[r²SCAN ΔSCF on r²SCAN+rVV10 geometries] hexagonal La₂O₃(0001) hydroxylated to 10.0 OH groups/nm², surface O atom (bonded to H and 2 La; accepting an H bond from O; 0.1 Å below the adsorbate-free surface's top heavy atom) beside reacted SiH2I2 (split into H2ISi (on O) and I (on La)), coverage 0.83 per nm² (remark: its lab check passed, but had no case like this; one of several forms of this termination; the surface is metastable, as it has a lower form; the substrate's O line converged slowly; other products may be lower): initial-state contribution to the O 1s core-level shift relative to the substrate peak = 0.98 eV